{"formula": "Ca3CoScO6", "sg": "R-3c, no. 167", "xc": "r2SCAN+U", "shear elastic modulus [GPa]": 86.0, "Young's modulus [GPa]": 215, "Poisson's ratio (μ)": 0.25, "ρ [g/cm3]": 4.19, "incompressibility K [GPa]": 141, "elastic anisotropy index Aᵁ": 0.38}